Calculations on Fe2CoGe in P4/mmm, tetragonal with r2SCAN yield a real dielectric function ε_1(633 nm) of -6.1 and an imaginary dielectric function ε_2(633 nm) of 16.